Crystal, Symmetry, System, Method, Remark, Energy of formation [eV per atom]
Co₂Pb₃, P3̄m1, -, GGA-PBEsol, -, 0.40
Li₂CaAg₂As₂, R3̄m, -, PET-OMAD-S (machine-learned potential), -, -0.63
SrLa₂HfO₆, R3̄, -, GGA-PBEsol, -, -3.42
HgCdTe2, R3m, -, r2SCAN meta-GGA, -, -0.38
Na₂TlInCl₄, Imma, -, r2SCAN meta-GGA, -, -1.54
Sn₂NbSe₃Te₃, P3m1, -, r2SCAN+rVV10, -, -0.38
Al₈P₂As₄BiSb, I4̄2m, -, GGA-PBEsol, -, -0.32
TaMoCN, P3m1, "P3m1 ordered phase, 19% dissimilar pairs", PET-MAD-S 1.6 (machine-learned potential), -, -0.57
AlAg₃, Pm3̄m, -, r2SCAN meta-GGA, -, -0.03
NaTlMnH₆, F4̄3m, -, rSCAN, not the ground state; doubtful: it includes the strain energy of another functional's geometry, 0.04
CaMoS₄, I4₁/a, -, HSE06 hybrid DFT, -, -0.88
C₁₂H₁₂Cl₄N₂Ni, P1̄, -, r2SCAN+rVV10, doubtful: it includes the strain energy of another functional's geometry, -0.24
Pb₂Sn₂ZnS₅, R3m, -, MACE-MPA-0 (machine-learned potential), doubtful: it relaxed to a cell whose proportions differ from the given one's by over 8%, -0.44
CuGe₂SeTe₂, Imm2, -, r2SCAN meta-GGA, -, -0.05
Cs₄TaNb₃N₈, P4̄, -, GGA-PBEsol, -, -0.94
RhNi2Cu5, C2/m, -, SCAN, doubtful: it includes the strain energy of another functional's geometry, 0.07
YSc₂AlN₄, Cm, -, HSE06 hybrid DFT, doubtful: it includes the strain energy of another functional's geometry, -1.73
MgCo₄Zn₃, P4/mmm, -, TM, doubtful: it includes the strain energy of another functional's geometry, 0.05
Ba2ZnMoO6, Fm-3m, -, DFT-LDA, -, -2.86
AlAgF6, R-3, -, RPA@r2SCAN, "doubtful: a missing or small moment may come from starting with too little spin, or none", -2.22
Zr₆C, P3̄1m, -, MACE-MPA-0 (machine-learned potential), -, -0.21
AgZrP2, P4/nmm, -, MS-B86bl, -, -0.61
La₂PtPd, Pmc2₁, -, r2SCAN meta-GGA, -, -1.09
Sc₈Ge₂N₂Se₃S, C2/m, -, r2SCAN meta-GGA, -, -1.59